At the r2SCAN level, the (100) surface of orthorhombic HfO4Sn (Cmmm) (thickness t = 10.2 Å) shows an ionization energy of 7.55 eV.
At the LDA level, a (0001) surface slab of PbTi3 (roughly 10 Å in thickness, outermost Pb sites occupied by Sn) shows an average DOS within approximately ±0.2 eV of the Fermi level of 1.516 states/eV per atom, a spin polarisation near the Fermi level of -2.41 % and a highest spin moment of any atom of 0.216 Bohr magnetons.
According to PBE, Nb-site Zr (Zr(Nb)) in orthorhombic NbSi2Ti (Immm) (1 out of 8) has an average DOS within approximately ±0.4 eV of the Fermi level of 0.542 states/eV per atom.
At the optB88-vdW level, a neutral Pt vacancy (V(Pt)) in trigonal PtSe3TeZr (P3m1) (pure-element reservoirs, 24-atom supercell) (remark: doubtful: it includes the strain energy of another functional's geometry) shows a formation energy of 2.63 eV.
According to LDA, hexagonal InS (P6_3/mmc) has a calculated bandgap of 0.54 eV. In the lab, InS (orthorhombic, Pnnm) shows a band gap of 2.07 eV (4.2 K).
At the HSE06@PBE level, the (100) surface of orthorhombic Al2As2InP (Imm2) (thickness t = 4.1 Å) shows a CBM depth below vacuum of 3.39 eV.
According to PBEsol, Ti-site Ta (Ta(Ti)) in rock-salt CTi (1 out of 16) has an a-axis lattice constant of 4.304 Å, an average distance from the dopant site to its 6 nearest neighbors of 2.168 Å and a per-atom volume change ΔV/V0 of 0.767 %.
According to PET-MAD-S 1.6+D3(BJ) (machine-learned potential), monoclinic Sb2SeTe2 (C2/m) has a lowest optical phonon frequency at Γ (imaginary shown as negative) of 38.95 1/cm.